According to r2SCAN+rVV10, free-standing TiO2 in the rutile structure (P42/mnm, (100) slab, thickness = 10 cation layers) (bare surfaces) (remark: this method missed its lab check) has a deviation of the cation interplanar spacing d_1,2 from its bulk value (planes indexed from the higher-vacuum-level surface) of -2.3 %, a deviation of the cation interplanar spacing d_2,3 from its bulk value (planes indexed from the higher-vacuum-level surface) of 1.8 %, a deviation of the cation interplanar spacing d_3,4 from its bulk value (planes indexed from the higher-vacuum-level surface) of -0.8 %, a deviation of the cation interplanar spacing d_4,5 from its bulk value (planes indexed from the higher-vacuum-level surface) of 0.7 %, a deviation of the cation interplanar spacing d_5,6 from its bulk value (planes indexed from the higher-vacuum-level surface) of -0.5 % and a deviation of the cation interplanar spacing d_6,7 from its bulk value (planes indexed from the higher-vacuum-level surface) of 0.7 %. At the r2SCAN+rVV10 level, a free-standing (001) film of 6 cation layers cut from polar orthorhombic (Pca21) Hf0.5Zr0.5O2 (polar axis c, Hf and Zr in alternate planes, with 2 HCl taken up on each face per 26 Å² cell, faces named by its polarization as cut) (remark: not checked against measurements; the film left that phase as it relaxed, and what it became depends on the search) shows a cation interlayer relaxation Δd_1,2 vs. bulk (counted from the P+ surface) of -8.3 %, a cation interlayer relaxation Δd_2,3 vs. bulk (counted from the P+ surface) of 6.9 %, a cation interlayer relaxation Δd_3,4 vs. bulk (counted from the P+ surface) of -7.4 %, a cation interlayer relaxation Δd_4,5 vs. bulk (counted from the P+ surface) of 6.9 % and a cation interlayer relaxation Δd_5,6 vs. bulk (counted from the P+ surface) of -8.3 %. At the r2SCAN+rVV10 level, a free-standing (001) slab of polar orthorhombic (Pca21) ZrO2 with 8 cation layers (polar axis [001], 2 H2O added to each side of the 27 Å² surface cell, positive and negative refer to the as-cut polarization) (remark: not checked against measurements; the film left that phase as it relaxed, and what it became depends on the search) shows a cation interlayer relaxation Δd_1,2 vs. bulk (counted from the P+ surface) of 9.0 %, a cation interlayer relaxation Δd_2,3 vs. bulk (counted from the P+ surface) of -7.2 %, a cation interlayer relaxation Δd_3,4 vs. bulk (counted from the P+ surface) of 11.1 %, a cation interlayer relaxation Δd_4,5 vs. bulk (counted from the P+ surface) of -8.1 %, a cation interlayer relaxation Δd_5,6 vs. bulk (counted from the P+ surface) of 11.4 % and a cation interlayer relaxation Δd_6,7 vs. bulk (counted from the P+ surface) of -8.3 %. At the r2SCAN+rVV10 level, a free-standing (-101) slab of monoclinic (P21/c) HfO2 with 8 cation layers (1 HCl(ads) per side per cell, cell area 35 Å²) (remark: not checked against measurements) shows a percentage change from bulk in the separation of cation layers 1 and 2 (labelled from the surface inwards, mean of upper and lower faces) of -5.4 %, a percentage change from bulk in the separation of cation layers 2 and 3 (labelled from the surface inwards, mean of upper and lower faces) of 3.5 %, a percentage change from bulk in the separation of cation layers 3 and 4 (labelled from the surface inwards, mean of upper and lower faces) of 0.3 % and a percentage change from bulk in the separation of cation layers 4 and 5 (labelled from the surface inwards, mean of upper and lower faces) of 0.0 %. At the r2SCAN+rVV10 level, a free-standing (0001) film of 8 cation layers cut from α (corundum, R-3c) Al2O3 (indexed on a 4.8 × 4.8 × 13.0 Å cell, with 1 × (O added as a peroxide) on each face per 20 Å² cell) (remark: not checked against measurements) shows a percentage change from bulk in the separation of cation layers 1 and 2 (labelled from the surface inwards, mean of upper and lower faces) of -11.7 %, a percentage change from bulk in the separation of cation layers 2 and 3 (labelled from the surface inwards, mean of upper and lower faces) of 3.3 %, a percentage change from bulk in the separation of cation layers 3 and 4 (labelled from the surface inwards, mean of upper and lower faces) of 0.0 % and a percentage change from bulk in the separation of cation layers 4 and 5 (labelled from the surface inwards, mean of upper and lower faces) of -0.1 %. At the r2SCAN+rVV10 level, free-standing SnO2 in the rutile structure (P42/mnm, (101) slab, thickness = 6 cation layers) (bare surfaces) (remark: this method missed its lab check) shows a percentage change from bulk in the separation of cation layers 1 and 2 (labelled from the surface inwards, mean of upper and lower faces) of -1.7 %, a percentage change from bulk in the separation of cation layers 2 and 3 (labelled from the surface inwards, mean of upper and lower faces) of 0.5 % and a percentage change from bulk in the separation of cation layers 3 and 4 (labelled from the surface inwards, mean of upper and lower faces) of -0.2 %. According to r2SCAN+rVV10, a free-standing (10-10) film of 6 cation layers cut from wurtzite (P63mc) GaN (2×1 cell, with 5 H2O taken up on each face per 33 Å² cell) (remark: not checked against measurements) has a percentage change from bulk in the separation of cation layers 1 and 2 (labelled from the surface inwards, mean of upper and lower faces) of 0.2 %, a percentage change from bulk in the separation of cation layers 2 and 3 (labelled from the surface inwards, mean of upper and lower faces) of -0.1 % and a percentage change from bulk in the separation of cation layers 3 and 4 (labelled from the surface inwards, mean of upper and lower faces) of -0.1 %. At the r2SCAN+rVV10 level, a free-standing (001) film of 6 cation layers cut from β (C2/m) Ga2O3 (indexed on a 12.2 × 3.0 × 5.8 Å cell, 2×1 cell, with 4 HF taken up on each face per 37 Å² cell) (remark: not checked against measurements) shows a percentage change from bulk in the separation of cation layers 1 and 2 (labelled from the surface inwards, mean of upper and lower faces) of -0.1 %, a percentage change from bulk in the separation of cation layers 2 and 3 (labelled from the surface inwards, mean of upper and lower faces) of 0.0 % and a percentage change from bulk in the separation of cation layers 3 and 4 (labelled from the surface inwards, mean of upper and lower faces) of -0.1 %.